Calculated properties

r2SCAN ΔSCF on r2SCAN+rVV10 geometries run on bare (100) face of TiN, S atom (bonded to H and C, and to Ti of the surface) of intact adsorbed HexSH, adsorption density 0.86 nm⁻² (remark: its lab check passed, but had no case like this) finished: S 2p3/2 binding energy (referenced to the Fermi level, calibrated to one measured line) = 164.38 eV